B1WC run on trigonal In₂Mg₂Se₃Te₂ (P-3m1) finished: calculated band-gap energy = 1.95 eV
r2SCAN run on Y2AlN3 (Immm) finished: lowest optical phonon frequency at Γ (imaginary shown as negative) = -297.5 cm⁻¹, mean high-frequency relative permittivity = 7.707, mean long-wavelength refractive index = 2.776
HSE06 run on monoclinic Si₆CGe₅ (C2) finished: formation energy = 0.11 eV/atom
rSCAN run on cubic RhAgCs₂Cl₆ (Fm-3m) (remark: doubtful: it includes the strain energy of another functional's geometry) finished: formation energy = -1.41 eV/atom